r2SCAN+rVV10 predicts that a surface Hf atom (bonded to 6 O, and to N of the adsorbate; 1.1 Å below the adsorbate-free surface's top heavy atom) beside intact adsorbed SiMe3(NHSiMe3) on bare monoclinic HfO2(-111) (coverage 0.76 per nm²) (remark: at best metastable, as a reacted form is lower) has a shortest bond length Hf-O of 2.09 Å, a longest bond length Hf-O of 2.23 Å and a bond length Hf-N (to the adsorbate) of 2.51 Å.